Formula & Symmetry & Case & Method & Calculated band gap [eV] & experiment \\
\hline
Mg6SSeTe4 & P3m1 & +1.12% shear strain between [0001] and [11-20] & HSE06 hybrid DFT & 2.65 & - \\
tetragonal BaTiO3 & P4mm & uniaxially strained by +1.2% along [110] & GW (G₀W₀@PBE) & 3.28 & unstrained BaTiO3 (tetragonal, P4mm): band gap 3.2 eV \\
triclinic C52H62Si2 & P-1 & at 3 GPa & DFT-LDA & 0.50 & - \\
tetragonal Sc5RhAu4 & P4/mmm & lattice fixed to that of Sc5RhPd4 & vdW-DF-C09 & 0.00 & - \\